Computed values

At the PET-MAD-S 1.6 (machine-learned potential) level, AsIrLaPRu (Imm2) shows a volume per atom of 19 Å3/atom.